At the HSE06 on r²SCAN geometries level, an In atom (with a share of the trapped electrons; neighbours O at 2.19, 2.20, 2.23, 2.24 and 2.28 Å; nearest metal Ga at 2.95 Å; 1.85 Å from the defect) at an O vacancy (charge 0; the missing O was bonded to 3 In and 1 Ga; nearest metals Ga at 1.4 Å, In at 1.9 Å, In at 2.2 Å, In at 2.6 Å and Ga at 3.4 Å) in amorphous form of InGaZnO4 (remark: such values missed their lab check, which had only other elements; a learned potential made the glass; the sign means little, as η is near 1) shows a ¹¹⁵In nuclear quadrupole coupling constant (C_Q) of 78 MHz and an electric field gradient asymmetry parameter of 0.85.